Calculated properties

We ran r2SCAN-D4/SMD//B3LYP-D4 with no outer waters on the aqueous conversion of [VO(H2O2)(O2)(H2O)3]⁺ (distorted pentagonal bipyramidal, singlet, ligand bound by 2 O and 1 OH, protonated at O and coordinated O) to [VO(H2O2)(O2)(H2O)2]⁺ (pentagonal pyramidal, singlet, ligand bound by 2 O and 1 OH, protonated at O and coordinated O) (balanced by liquid water; ligand, in any protonation state: peroxide) (remark: not checked against measurements) and found that its standard Gibbs energy change (ΔG°, 25 °C) is 11.4 kJ mol⁻¹.
We ran r2SCAN ΔSCF on r2SCAN+rVV10 geometries on a surface Hf atom (bonded to 6 O and H, and to C of the adsorbate; 1.6 Å below the adsorbate-free surface's top heavy atom) beside intact adsorbed ZnEt2 on hydroxylated monoclinic HfO$_{2}$($\bar{1}$11) surface (2.3 terminal OH/nm², 2.3 bridging OH/nm²) (coverage 0.76 per nm²) (remark: its lab check passed, but had no case like this; less sure for a transition metal in a compound) and found that its Hf 4f7/2 chemical shift referenced to the substrate's own Hf 4f7/2 line is 0.07 eV, its ΔBE_initial(Hf 4f7/2) vs. substrate peak is 0.09 eV and its Hf 4f7/2 core-level shift from the substrate line (final-state part only) is -0.02 eV.